Simulation summary

[HSE06] Ba2MgS2I2 (space group I4/mmm), (100) surface, 12.4 Å film: specific surface energy = 0.41 J/m2
[EAM (force field)] (10-11) intermetallic Ag2Al3 surface (space group R-3m, #166), 10.2 Å thick film: specific surface energy = 1.10 J/m2
[BEEF-vdW] (110) intermetallic ZrRuNiIn surface (space group F-43m, #216), 6.7 Å thick film (remark: doubtful: it includes the strain energy of another functional's geometry): specific surface energy = 1.52 J/m2
[TM] YB4 (yttrium boride) (space group P4/mbm, #127), (101) facet, 3.5 Å thick film (remark: doubtful: it includes the strain energy of another functional's geometry): specific surface energy = 2.60 J/m2
[PBEsol] NbFe4B2 (niobium iron boride) (space group Cmmm, #65), (100) facet, 6.7 Å thick film: specific surface energy = 3.57 J/m2
[r²SCAN+SOC] Zr4TiN5 (zirconium titanium nitride) (space group I4/m, #87), (110) facet, 15.1 Å thick film (remark: doubtful: it includes the strain energy of another functional's geometry): specific surface energy = 2.33 J/m2
[HSE06] (110) intermetallic MnRh2Al surface (space group Fm-3m, #225), 6.3 Å thick film (remark: doubtful: it includes the strain energy of another functional's geometry): specific surface energy = 2.06 J/m2
[r²SCAN+SOC] (101) intermetallic Ca5Mg4Y surface (space group P4/mmm, #123), 15.2 Å thick film (remark: doubtful: it includes the strain energy of another functional's geometry): specific surface energy = 0.72 J/m2
[r²SCAN] (110) intermetallic ZnGa4Al5 surface (space group P2/m, #10), 6.1 Å thick film: specific surface energy = 0.73 J/m2
[GAM] (110) intermetallic MnRhCoZn surface (space group F-43m, #216), 8.2 Å thick film (remark: doubtful: it includes the strain energy of another functional's geometry): specific surface energy = 1.62 J/m2
[PET-OMat-S (machine-learned potential)] (100) intermetallic PtNi3Al4 surface (space group I4/mmm, #139), 10.3 Å thick film: specific surface energy = 1.40 J/m2
[HSE06] BaAgCuSb2 (space group P4/nmm), (100) surface, 7.1 Å film (remark: doubtful: it includes the strain energy of another functional's geometry): specific surface energy = 0.61 J/m2
[HSE06] (10-10) Pb2S2SnTe surface (space group P-3m1, #164), 3.7 Å thick film (remark: doubtful: the cell's symmetry or starting geometry may have kept it from a lower structure): specific surface energy = 0.40 J/m2
[HSE06] Zr2Si (space group I4/mmm), (100) surface, 9.7 Å film (remark: doubtful: it includes the strain energy of another functional's geometry): specific surface energy = 1.99 J/m2
[EAM (force field)] (10-10) intermetallic Pd3Cu surface (space group P63/mmc, #194), 9.3 Å thick film: specific surface energy = 1.66 J/m2
[HSE06] InGa2P2Sb (space group Cm), (010) surface, 4.1 Å film: specific surface energy = 0.48 J/m2
[PET-MAD-S 1.6 (machine-learned potential)] (010) Al3AsInP3 surface (space group Cm, #8), 6.0 Å thick film: specific surface energy = 0.92 J/m2
[PBEsol] AgCuF6 (silver copper fluoride) (space group R-3, #148), (11-20) facet, 13.1 Å thick film: specific surface energy = 0.49 J/m2
[HSE06] NaYTl2Cl6 (sodium yttrium thallium chloride) (space group R-3, #148), (11-20) facet, 15.0 Å thick film: specific surface energy = 0.23 J/m2
[r²SCAN] (110) intermetallic Ti4MoIr5 surface (space group P4/mmm, #123), 8.1 Å thick film: specific surface energy = 2.55 J/m2
[HSE06] La4SnSe3 (space group I4/mmm), (100) surface, 6.1 Å film (remark: doubtful: it includes the strain energy of another functional's geometry): specific surface energy = 0.54 J/m2
[SCAN+rVV10] (110) CoPS surface (space group Pmn21, #31), 13.3 Å thick film (remark: doubtful: it includes the strain energy of another functional's geometry): specific surface energy = 1.32 J/m2
[PET-OMat-S (machine-learned potential)] (11-20) intermetallic Ba4IrCuZn2 surface (space group P-6m2, #187), 8.9 Å thick film: specific surface energy = 0.37 J/m2
[PBEsol] (110) pyrite-type MgTe2 surface (space group Pa-3, #205), 12.4 Å thick film: specific surface energy = 0.52 J/m2
[SevenNet-l3i5 (machine-learned potential)] MgZr3Rh4 (space group R-3m), (11-20) surface, 6.8 Å film: specific surface energy = 1.14 J/m2
[PBEsol] Sc6Rh5Ge (space group Immm), (001) surface, 20.5 Å film: specific surface energy = 1.69 J/m2
[HSEsol] Sc3GaO (scandium gallium oxide) (space group P63/mmc, #194), (10-10) facet, 21.0 Å thick film (remark: doubtful: it includes the strain energy of another functional's geometry): specific surface energy = 1.39 J/m2
[r²SCAN] (110) intermetallic YAgCuIn surface (space group F-43m, #216), 9.5 Å thick film: specific surface energy = 1.20 J/m2
[optB88-vdW] (110) intermetallic CrNi4 surface (space group I4/m, #87), 7.8 Å thick film (remark: doubtful: it includes the strain energy of another functional's geometry): specific surface energy = 3.06 J/m2
[SevenNet-l3i5 (machine-learned potential)] Zr2NiS4 (space group Cm), (010) surface, 3.6 Å film: specific surface energy = 0.55 J/m2
[PBEsol] (010) intermetallic TiCo6Al5 surface (space group Cmmm, #65), 6.0 Å thick film: specific surface energy = 2.34 J/m2
[LDA] (100) CsH2I surface (space group Pmmn, #59), 10.8 Å thick film (remark: doubtful: it includes the strain energy of another functional's geometry): specific surface energy = 0.20 J/m2